Computed values

tetragonal V2PdAuNi8 in P-4m2 by MVS => DOS near E_F (about ±0.4 eV) 0.975 states/eV per atom
orthorhombic Bi2Al3P3S3 in Pmm2, with the lattice vectors of In2Al3P3S3 by N12 => DOS near E_F (about ±0.4 eV) 0.190 states/eV per atom